First-principles data

Compound  System  Functional  Remark  Result
missing O atom with H added, near the boundary of amorphous HfO2 on amorphous InGaZnO4  0.0 Å into the amorphous HfO2 from interface 1  HSE  one site in one model; includes a wider rearrangement of the stack; not checked against measurements  binding energy (positive if bound) relative to a free H atom (charge +1 before and after) 4.09 eV
Al on Ga's site with added H near the interface of amorphous SiO2 on amorphous InGaZnO4  0.3 Å into the amorphous InGaZnO4 from interface 1  HISS  one site in one model; not checked against measurements  binding energy (positive if bound) relative to a free H atom (Fermi level at the VBM of amorphous InGaZnO4) 6.30 eV; binding energy (positive if bound) relative to a free H atom (Fermi level at mid-gap of amorphous InGaZnO4) 4.53 eV; binding energy (positive if bound) relative to a free H atom (Fermi level at the CBM of amorphous InGaZnO4) 2.75 eV
N on Si's site with added H near the interface of Al2O3 on Si(001)  3.5 Å into the Si from interface 1, the upper (001) face of Si against Al2O3  HISS  one site in one model; the passivant doesn't stay bonded at the defect; not checked against measurements  binding energy (positive if bound) relative to a free H atom (charge 0 before and after) 3.10 eV; binding energy (positive if bound) relative to a free H atom (Fermi level at mid-gap of Si) 3.10 eV; binding energy (positive if bound) relative to a free H atom (Fermi level at the CBM of Si) 2.89 eV
Al on Zn's site with added H near the interface of amorphous Al2O3 on amorphous InGaZn4O7  0.1 Å into the amorphous InGaZn4O7 from interface 1  HISS  one site in one model; the passivant doesn't stay bonded at the defect; not checked against measurements  binding energy (positive if bound) relative to a free H atom (charge +1 before and after) -0.19 eV